GaAl4N5 [Cm], neutral N vacancy (site 2 of 5), 50-atom cell by hybrid DFT (HSE06) → calculated largest gap near E<sub>F</sub> 2.756 eV, calculated electronic gap between occupied and empty levels 0.877 eV, net spin magnetic moment per cell 1 μB, highest spin moment of any atom 0.071 μB